DFT (r2SCAN) gives zirconium nitride (Fm-3m) (under equibiaxial tensile strain in the (110) plane, relaxed along the normal) (remark: past the first instability in r2SCAN) a Zr-N bond length (most elongated bond) under a biaxial strain of 10% of 2.522 Å, a Zr-N bond length (most elongated bond) under a biaxial strain of 12% of 2.568 Å, a Zr-N bond length (most elongated bond) under a biaxial strain of 14% of 2.614 Å, a Zr-N bond length (most elongated bond) under a biaxial strain of 16% of 2.660 Å, a Zr-N bond length (most elongated bond) under a biaxial strain of 18% of 2.706 Å and a Zr-N bond length (most elongated bond) under a biaxial strain of 20% of 2.752 Å.